Computed values

HSE06 + spin-orbit coupling gives the Zn$_{0.0625}$Cd$_{0.9375}$Se–Cd$_{0.375}$Mg$_{0.625}$Se$_{0.875}$Te$_{0.125}$ heterointerface on Zn$_{0.125}$Cd$_{0.875}$Se(001) a barrier height for electrons going from Zn$_{0.0625}$Cd$_{0.9375}$Se to Cd$_{0.375}$Mg$_{0.625}$Se$_{0.875}$Te$_{0.125}$ of 0.722 eV, a barrier height for holes going from Zn$_{0.0625}$Cd$_{0.9375}$Se to Cd$_{0.375}$Mg$_{0.625}$Se$_{0.875}$Te$_{0.125}$ of 0.122 eV, a theoretical E$_{g}$(Zn$_{0.0625}$Cd$_{0.9375}$Se) of 1.41 eV and a theoretical E$_{g}$(Cd$_{0.375}$Mg$_{0.625}$Se$_{0.875}$Te$_{0.125}$) of 2.25 eV.
HSE06 + spin-orbit coupling predicts that the Si$_{0.0625}$Ge$_{0.9375}$–Si$_{0.40625}$Ge$_{0.59375}$ heterointerface on Si$_{0.375}$Ge$_{0.625}$(001) has a barrier height for electrons going from Si$_{0.0625}$Ge$_{0.9375}$ to Si$_{0.40625}$Ge$_{0.59375}$ of -0.185 eV, a barrier height for holes going from Si$_{0.0625}$Ge$_{0.9375}$ to Si$_{0.40625}$Ge$_{0.59375}$ of 0.346 eV, a theoretical E$_{g}$(Si$_{0.0625}$Ge$_{0.9375}$) of 0.769 eV and a theoretical E$_{g}$(Si$_{0.40625}$Ge$_{0.59375}$) of 0.931 eV.
HSE06 + spin-orbit coupling gives MgS/ZnS0.3125Te0.6875 on GaAs(110) a barrier height for electrons going from MgS to ZnS$_{0.3125}$Te$_{0.6875}$ of -0.130 eV, a barrier height for holes going from MgS to ZnS$_{0.3125}$Te$_{0.6875}$ of -2.53 eV, a theoretical E$_{g}$(MgS) of 4.53 eV and a theoretical E$_{g}$(ZnS$_{0.3125}$Te$_{0.6875}$) of 1.87 eV.
HSE06 + spin-orbit coupling predicts that In0.125Ga0.875Sb/In0.0625Al0.9375As0.5625Sb0.4375 on GaSb(001) has a barrier height for electrons going from In$_{0.125}$Ga$_{0.875}$Sb to In$_{0.0625}$Al$_{0.9375}$As$_{0.5625}$Sb$_{0.4375}$ of 0.227 eV, a barrier height for holes going from In$_{0.125}$Ga$_{0.875}$Sb to In$_{0.0625}$Al$_{0.9375}$As$_{0.5625}$Sb$_{0.4375}$ of 0.605 eV and a theoretical E$_{g}$(In$_{0.0625}$Al$_{0.9375}$As$_{0.5625}$Sb$_{0.4375}$) of 1.28 eV.
HSE06 + spin-orbit coupling predicts that the In$_{0.8125}$Ga$_{0.1875}$As$_{0.6875}$P$_{0.3125}$–In$_{0.625}$Al$_{0.375}$P heterointerface on InP(001) has a barrier height for electrons going from In$_{0.8125}$Ga$_{0.1875}$As$_{0.6875}$P$_{0.3125}$ to In$_{0.625}$Al$_{0.375}$P of 0.781 eV, a barrier height for holes going from In$_{0.8125}$Ga$_{0.1875}$As$_{0.6875}$P$_{0.3125}$ to In$_{0.625}$Al$_{0.375}$P of 0.427 eV, a theoretical E$_{g}$(In$_{0.8125}$Ga$_{0.1875}$As$_{0.6875}$P$_{0.3125}$) of 0.728 eV and a theoretical E$_{g}$(In$_{0.625}$Al$_{0.375}$P) of 1.94 eV.
HSE06 + spin-orbit coupling predicts that the ZnTe–MgS heterointerface on CdS(001) has a barrier height for electrons going from ZnTe to MgS of -0.231 eV, a barrier height for holes going from ZnTe to MgS of 2.51 eV, a theoretical E$_{g}$(ZnTe) of 2.02 eV and a theoretical E$_{g}$(MgS) of 4.30 eV.
a dielectric-dependent hybrid + spin-orbit coupling gives β-Al0.5Ga1.5O3/β-Al1.25In0.25Ga0.5O3 on β-Ga2O3(−201) a barrier height for electrons going from β-Al$_{0.5}$Ga$_{1.5}$O$_{3}$ to β-Al$_{1.25}$In$_{0.25}$Ga$_{0.5}$O$_{3}$ of 0.443 eV, a theoretical E$_{g}$(β-Al$_{0.5}$Ga$_{1.5}$O$_{3}$) of 5.41 eV and a theoretical E$_{g}$(β-Al$_{1.25}$In$_{0.25}$Ga$_{0.5}$O$_{3}$) of 5.96 eV.
HSE06 + spin-orbit coupling predicts that the ZnTe–Zn$_{0.25}$Cd$_{0.75}$Se heterointerface on Zn$_{0.25}$Cd$_{0.75}$Se(001) has a barrier height for electrons going from ZnTe to Zn$_{0.25}$Cd$_{0.75}$Se of -1.35 eV, a barrier height for holes going from ZnTe to Zn$_{0.25}$Cd$_{0.75}$Se of 0.877 eV, a theoretical E$_{g}$(ZnTe) of 2.01 eV and a theoretical E$_{g}$(Zn$_{0.25}$Cd$_{0.75}$Se) of 1.54 eV.